an isolated pair of neutral Tc and Ta atoms, lowest electronic state found, relative to the separate atoms by scalar-relativistic PBE0 (remark: not checked against measurements) => interaction potential at an internuclear distance of 0.35 Å 10465.2 eV, interaction potential at an internuclear distance of 0.4 Å 7160.3 eV, interaction potential at an internuclear distance of 0.45 Å 4999.9 eV, interaction potential at an internuclear distance of 0.5 Å 3509.8 eV, interaction potential at an internuclear distance of 0.6 Å 1850.5 eV, interaction potential at an internuclear distance of 0.7 Å 1049.7 eV
an isolated pair of neutral Ga and Tc atoms, lowest electronic state found, relative to the separate atoms by scalar-relativistic ωB97M-V (remark: not checked against measurements) => interaction potential at an internuclear distance of 0.3 Å 8435.9 eV, interaction potential at an internuclear distance of 0.35 Å 5672.2 eV, interaction potential at an internuclear distance of 0.4 Å 3923.8 eV, interaction potential at an internuclear distance of 0.45 Å 2817.0 eV, interaction potential at an internuclear distance of 0.5 Å 2072.2 eV, interaction potential at an internuclear distance of 0.6 Å 1086.4 eV
isolated neutral Mg–Ni diatomic system, lowest electronic state found, relative to the separate atoms by scalar-relativistic CCSD(T) (remark: not checked against measurements) => interaction potential at an internuclear distance of 0.45 Å 903.4 eV, interaction potential at an internuclear distance of 0.5 Å 663.7 eV, interaction potential at an internuclear distance of 0.6 Å 381.3 eV, interaction potential at an internuclear distance of 0.7 Å 232.2 eV, interaction potential at an internuclear distance of 0.8 Å 141.9 eV, interaction potential at an internuclear distance of 0.9 Å 85.59 eV
isolated neutral Sc–Br diatomic system, lowest electronic state found, relative to the separate atoms by scalar-relativistic MP2 (remark: not checked against measurements) => interaction potential at an internuclear distance of 1.3 Å 36.57 eV, interaction potential at an internuclear distance of 1.4 Å 23.34 eV, interaction potential at an internuclear distance of 1.5 Å 14.23 eV, interaction potential at an internuclear distance of 1.6 Å 7.917 eV, interaction potential at an internuclear distance of 1.8 Å 0.583 eV, interaction potential at an internuclear distance of 2 Å -2.681 eV
Ni + Ni system (two neutral atoms in free space), lowest electronic state found, relative to the separate atoms by scalar-relativistic PBE0 (remark: not checked against measurements) => interaction potential at an internuclear distance of 0.25 Å 8297.4 eV, interaction potential at an internuclear distance of 0.3 Å 5366.1 eV, interaction potential at an internuclear distance of 0.35 Å 3665.5 eV, interaction potential at an internuclear distance of 0.4 Å 2521.8 eV, interaction potential at an internuclear distance of 0.45 Å 1720.2 eV, interaction potential at an internuclear distance of 0.5 Å 1198.6 eV
isolated neutral Be–K diatomic system, lowest electronic state found, relative to the separate atoms by scalar-relativistic PBE0 (remark: not checked against measurements) => interaction potential at an internuclear distance of 0.7 Å 102.4 eV, interaction potential at an internuclear distance of 0.8 Å 68.77 eV, interaction potential at an internuclear distance of 0.9 Å 45.70 eV, interaction potential at an internuclear distance of 1 Å 30.48 eV, interaction potential at an internuclear distance of 1.1 Å 20.70 eV, interaction potential at an internuclear distance of 1.2 Å 14.49 eV
an isolated pair of neutral Na and Hf atoms, lowest electronic state found, relative to the separate atoms by scalar-relativistic CCSD(T) (remark: not checked against measurements; lacks spin-orbit coupling, which matters here) => interaction potential at an internuclear distance of 1.5 Å 13.37 eV, interaction potential at an internuclear distance of 1.6 Å 9.361 eV, interaction potential at an internuclear distance of 1.8 Å 4.891 eV, interaction potential at an internuclear distance of 2 Å 2.715 eV, interaction potential at an internuclear distance of 2.2 Å 1.526 eV, interaction potential at an internuclear distance of 2.8 Å -0.086 eV
isolated neutral Te–Hg diatomic system, lowest electronic state found, relative to the separate atoms by scalar-relativistic PBE0 (remark: not checked against measurements) => interaction potential at an internuclear distance of 0.4 Å 8899.9 eV, interaction potential at an internuclear distance of 0.45 Å 6230.9 eV, interaction potential at an internuclear distance of 0.5 Å 4520.2 eV, interaction potential at an internuclear distance of 0.6 Å 2543.5 eV, interaction potential at an internuclear distance of 0.7 Å 1476.7 eV, interaction potential at an internuclear distance of 0.8 Å 889.1 eV
an isolated pair of neutral B and Ag atoms, lowest electronic state found, relative to the separate atoms by scalar-relativistic MP2 (remark: not checked against measurements) => interaction potential at an internuclear distance of 0.9 Å 57.03 eV, interaction potential at an internuclear distance of 1 Å 33.73 eV, interaction potential at an internuclear distance of 1.1 Å 19.99 eV, interaction potential at an internuclear distance of 1.2 Å 11.56 eV, interaction potential at an internuclear distance of 1.3 Å 6.217 eV, interaction potential at an internuclear distance of 1.4 Å 2.776 eV
an isolated pair of neutral Ne and Ir atoms, lowest electronic state found, relative to the separate atoms by scalar-relativistic Hartree-Fock (remark: not checked against measurements) => interaction potential at an internuclear distance of 0.6 Å 619.6 eV, interaction potential at an internuclear distance of 0.7 Å 354.9 eV, interaction potential at an internuclear distance of 0.8 Å 215.7 eV
isolated neutral Li–Ti diatomic system, lowest electronic state found, relative to the separate atoms by scalar-relativistic r2SCAN (remark: not checked against measurements; r2SCAN's free Ti atom has a configuration that isn't the lowest in CCSD(T)) => interaction potential at an internuclear distance of 0.5 Å 186.7 eV, interaction potential at an internuclear distance of 0.6 Å 114.2 eV, interaction potential at an internuclear distance of 0.7 Å 73.07 eV, interaction potential at an internuclear distance of 0.8 Å 47.04 eV, interaction potential at an internuclear distance of 0.9 Å 30.07 eV, interaction potential at an internuclear distance of 1 Å 19.25 eV
isolated neutral Cs–Tl diatomic system, lowest electronic state found, relative to the separate atoms by scalar-relativistic r2SCAN (remark: not checked against measurements; lacks spin-orbit coupling, which matters here) => interaction potential at an internuclear distance of 2 Å 9.341 eV, interaction potential at an internuclear distance of 2.2 Å 4.567 eV, interaction potential at an internuclear distance of 2.4 Å 2.026 eV, interaction potential at an internuclear distance of 2.6 Å 0.676 eV, interaction potential at an internuclear distance of 2.8 Å -0.016 eV, interaction potential at an internuclear distance of 3 Å -0.336 eV
isolated neutral S–K diatomic system, lowest electronic state found, relative to the separate atoms by scalar-relativistic CCSD(T) (remark: not checked against measurements) => interaction potential at an internuclear distance of 1 Å 84.07 eV, interaction potential at an internuclear distance of 1.1 Å 53.90 eV, interaction potential at an internuclear distance of 1.2 Å 35.17 eV, interaction potential at an internuclear distance of 1.3 Å 23.53 eV, interaction potential at an internuclear distance of 1.4 Å 16.23 eV, interaction potential at an internuclear distance of 1.5 Å 11.47 eV
isolated neutral Cu–In diatomic system, lowest electronic state found, relative to the separate atoms by scalar-relativistic PBE0 (remark: not checked against measurements) => interaction potential at an internuclear distance of 2.2 Å -1.482 eV
isolated neutral Be–Hg diatomic system, lowest electronic state found, relative to the separate atoms by scalar-relativistic ωB97M-V (remark: not checked against measurements) => interaction potential at an internuclear distance of 0.15 Å 9240.4 eV, interaction potential at an internuclear distance of 0.2 Å 5122.6 eV, interaction potential at an internuclear distance of 0.25 Å 3162.1 eV, interaction potential at an internuclear distance of 0.3 Å 2088.8 eV, interaction potential at an internuclear distance of 0.35 Å 1429.1 eV, interaction potential at an internuclear distance of 0.4 Å 1002.9 eV
isolated neutral Sc–Hg diatomic system, lowest electronic state found, relative to the separate atoms by scalar-relativistic Hartree-Fock (remark: not checked against measurements) => interaction potential at an internuclear distance of 1.3 Å 53.55 eV, interaction potential at an internuclear distance of 1.4 Å 37.57 eV, interaction potential at an internuclear distance of 1.5 Å 26.80 eV, interaction potential at an internuclear distance of 1.6 Å 19.25 eV, interaction potential at an internuclear distance of 1.8 Å 10.25 eV, interaction potential at an internuclear distance of 2 Å 5.595 eV
an isolated pair of neutral Kr and Bi atoms, lowest electronic state found, relative to the separate atoms by scalar-relativistic LDA (remark: not checked against measurements; lacks spin-orbit coupling, which matters here) => interaction potential at an internuclear distance of 3 Å 0.263 eV, interaction potential at an internuclear distance of 3.25 Å 0.055 eV, interaction potential at an internuclear distance of 3.5 Å -0.027 eV, interaction potential at an internuclear distance of 3.75 Å -0.051 eV
an isolated pair of neutral Tc and Cd atoms, lowest electronic state found, relative to the separate atoms by scalar-relativistic ωB97M-V (remark: not checked against measurements) => interaction potential at an internuclear distance of 1.4 Å 42.84 eV, interaction potential at an internuclear distance of 1.5 Å 29.39 eV, interaction potential at an internuclear distance of 1.6 Å 20.05 eV, interaction potential at an internuclear distance of 1.8 Å 8.902 eV, interaction potential at an internuclear distance of 2 Å 3.788 eV, interaction potential at an internuclear distance of 2.2 Å 1.608 eV
As + As system (two neutral atoms in free space), lowest electronic state found, relative to the separate atoms by scalar-relativistic Hartree-Fock (remark: not checked against measurements) => interaction potential at an internuclear distance of 1.2 Å 49.73 eV, interaction potential at an internuclear distance of 1.3 Å 31.95 eV, interaction potential at an internuclear distance of 1.4 Å 19.97 eV, interaction potential at an internuclear distance of 1.5 Å 11.90 eV, interaction potential at an internuclear distance of 1.6 Å 6.579 eV, interaction potential at an internuclear distance of 1.8 Å 1.134 eV
an isolated pair of neutral H and Xe atoms, lowest electronic state found, relative to the separate atoms by scalar-relativistic r2SCAN (remark: not checked against measurements) => interaction potential at an internuclear distance of 0.25 Å 721.1 eV, interaction potential at an internuclear distance of 0.3 Å 486.8 eV, interaction potential at an internuclear distance of 0.35 Å 339.6 eV, interaction potential at an internuclear distance of 0.4 Å 245.1 eV, interaction potential at an internuclear distance of 0.45 Å 182.6 eV, interaction potential at an internuclear distance of 0.5 Å 139.7 eV
isolated neutral Ni–Hf diatomic system, lowest electronic state found, relative to the separate atoms by scalar-relativistic r2SCAN (remark: not checked against measurements) => interaction potential at an internuclear distance of 0.3 Å 10958.2 eV, interaction potential at an internuclear distance of 0.35 Å 7227.6 eV, interaction potential at an internuclear distance of 0.4 Å 4859.4 eV, interaction potential at an internuclear distance of 0.45 Å 3372.6 eV, interaction potential at an internuclear distance of 0.5 Å 2407.5 eV, interaction potential at an internuclear distance of 0.6 Å 1287.1 eV
an isolated pair of neutral P and S atoms, lowest electronic state found, relative to the separate atoms by scalar-relativistic PBE0 (remark: not checked against measurements) => interaction potential at an internuclear distance of 1.5 Å 0.625 eV, interaction potential at an internuclear distance of 1.6 Å -2.143 eV, interaction potential at an internuclear distance of 1.8 Å -4.337 eV
O + O system (two neutral atoms in free space), lowest electronic state found, relative to the separate atoms by scalar-relativistic CCSD(T) (remark: not checked against measurements; less sure, as one determinant describes the pair poorly) => interaction potential at an internuclear distance of 0.3 Å 687.3 eV, interaction potential at an internuclear distance of 0.35 Å 479.9 eV, interaction potential at an internuclear distance of 0.4 Å 335.0 eV, interaction potential at an internuclear distance of 0.45 Å 233.7 eV, interaction potential at an internuclear distance of 0.5 Å 163.3 eV
isolated neutral Cd–La diatomic system, lowest electronic state found, relative to the separate atoms by scalar-relativistic LDA (remark: not checked against measurements) => interaction potential at an internuclear distance of 0.8 Å 718.1 eV, interaction potential at an internuclear distance of 0.9 Å 448.7 eV, interaction potential at an internuclear distance of 1 Å 280.4 eV, interaction potential at an internuclear distance of 1.1 Å 178.2 eV, interaction potential at an internuclear distance of 1.2 Å 116.0 eV, interaction potential at an internuclear distance of 1.3 Å 77.35 eV
isolated neutral K–Mo diatomic system, lowest electronic state found, relative to the separate atoms by scalar-relativistic ωB97M-V (remark: not checked against measurements) => interaction potential at an internuclear distance of 0.25 Å 8528.0 eV, interaction potential at an internuclear distance of 0.3 Å 5642.0 eV, interaction potential at an internuclear distance of 0.35 Å 3922.5 eV, interaction potential at an internuclear distance of 0.4 Å 2716.8 eV, interaction potential at an internuclear distance of 0.45 Å 1942.1 eV, interaction potential at an internuclear distance of 0.5 Å 1433.0 eV
an isolated pair of neutral Y and Rh atoms, lowest electronic state found, relative to the separate atoms by scalar-relativistic LDA (remark: not checked against measurements) => interaction potential at an internuclear distance of 0.7 Å 853.9 eV, interaction potential at an internuclear distance of 0.8 Å 512.5 eV, interaction potential at an internuclear distance of 0.9 Å 302.9 eV, interaction potential at an internuclear distance of 1 Å 179.1 eV, interaction potential at an internuclear distance of 1.1 Å 106.1 eV, interaction potential at an internuclear distance of 1.2 Å 62.14 eV
an isolated pair of neutral Mg and La atoms, lowest electronic state found, relative to the separate atoms by scalar-relativistic LDA (remark: not checked against measurements) => interaction potential at an internuclear distance of 0.6 Å 720.4 eV, interaction potential at an internuclear distance of 0.7 Å 434.1 eV, interaction potential at an internuclear distance of 0.8 Å 267.3 eV, interaction potential at an internuclear distance of 0.9 Å 172.6 eV, interaction potential at an internuclear distance of 1 Å 117.7 eV, interaction potential at an internuclear distance of 1.1 Å 83.70 eV
an isolated pair of neutral N and Ba atoms, lowest electronic state found, relative to the separate atoms by scalar-relativistic PBE0 (remark: not checked against measurements) => interaction potential at an internuclear distance of 0.5 Å 783.0 eV, interaction potential at an internuclear distance of 0.6 Å 447.3 eV, interaction potential at an internuclear distance of 0.7 Å 272.2 eV, interaction potential at an internuclear distance of 0.8 Å 171.3 eV, interaction potential at an internuclear distance of 0.9 Å 106.8 eV, interaction potential at an internuclear distance of 1 Å 64.74 eV
an isolated pair of neutral Pd and Au atoms, lowest electronic state found, relative to the separate atoms by scalar-relativistic Hartree-Fock (remark: not checked against measurements) => interaction potential at an internuclear distance of 1.5 Å 33.84 eV, interaction potential at an internuclear distance of 1.6 Å 22.15 eV, interaction potential at an internuclear distance of 1.8 Å 8.819 eV, interaction potential at an internuclear distance of 2 Å 2.927 eV, interaction potential at an internuclear distance of 2.2 Å 0.403 eV, interaction potential at an internuclear distance of 2.4 Å -0.571 eV
isolated neutral H–In diatomic system, lowest electronic state found, relative to the separate atoms by scalar-relativistic LDA (remark: not checked against measurements) => interaction potential at an internuclear distance of 1.2 Å 1.264 eV, interaction potential at an internuclear distance of 1.3 Å -0.475 eV, interaction potential at an internuclear distance of 1.4 Å -1.601 eV
an isolated pair of neutral Br and Sr atoms, lowest electronic state found, relative to the separate atoms by scalar-relativistic r2SCAN (remark: not checked against measurements) => interaction potential at an internuclear distance of 0.7 Å 661.6 eV, interaction potential at an internuclear distance of 0.8 Å 410.9 eV, interaction potential at an internuclear distance of 0.9 Å 269.1 eV, interaction potential at an internuclear distance of 1 Å 180.7 eV, interaction potential at an internuclear distance of 1.1 Å 122.5 eV, interaction potential at an internuclear distance of 1.2 Å 83.99 eV
isolated neutral C–Ca diatomic system, lowest electronic state found, relative to the separate atoms by scalar-relativistic CCSD(T) (remark: not checked against measurements) => interaction potential at an internuclear distance of 0.8 Å 67.89 eV, interaction potential at an internuclear distance of 0.9 Å 39.41 eV, interaction potential at an internuclear distance of 1 Å 23.42 eV, interaction potential at an internuclear distance of 1.1 Å 14.42 eV, interaction potential at an internuclear distance of 1.2 Å 9.218 eV, interaction potential at an internuclear distance of 1.3 Å 6.016 eV